Computed values

| Compound | Space group | Case | Method | Remark | Result |
|---|---|---|---|---|---|
| tetragonal MoRu₃Al₂ | P4/mmm, no. 123 | zinc on the aluminum site (Zn_{Al}), 1/8 substitution | AM05 | doubtful: it includes the strain energy of another functional's geometry | substitution energy E_sub 1.57 eV |
| orthorhombic TaW₃(010) | Immm, no. 71 | 9.0 Å thick film | HISS+SOC | - | calculated electronic band gap 0.00 eV |
| triclinic Y₁₁ScPd₂Ni₂ | P1, no. 1 | near pair | MACE-MPA-0 (machine-learned potential) | - | binding energy Eb of the defect pair (negative for attraction) -0.132 eV |
| CaLaPt4Sn2 | P-6m2 | In substituting for Sn, 1 in 8 | DFT (r2SCAN) | - | substitution energy E_sub -0.01 eV |